First-principles data

Crystal; System; Method; Remark; Shift of the vacuum level from the unmodified surface (against the potential deep in the slab) [eV]
initially bare In0.5Ga0.5As(110), after adsorbing 4.1 Cl per nm²; 1.46 nm² cell; rev-vdW-DF2//r2SCAN+rVV10; "a rebuilt layer, which a real surface needn't reach; r2SCAN+rVV10 missed its lab check on level shifts; the alloy is an ordered stand-in"; 1.23
α-cristobalite SiO2(101) surface, reconstructed and NH2-decorated, after 1.2 NH2/nm² were exchanged for F; 1.63 nm² cell; r2SCAN+rVV10; the surface is metastable, as it has a lower form; 0.64